* CsHS (space group R3m): HSEsol computed direct band gap 4.087 eV
* InAl3AsSb3 (space group R3m), on the lattice of GaAl3AsSb3: evGW@r2SCAN computed direct band gap 0.811 eV
* SeOF₂ (space group Pca2₁, orthorhombic), at 8 GPa: r2SCAN0 computed direct band gap 5.821 eV
* ZrSnO4 (space group Cmmm): DFT (LDA) computed direct band gap 1.853 eV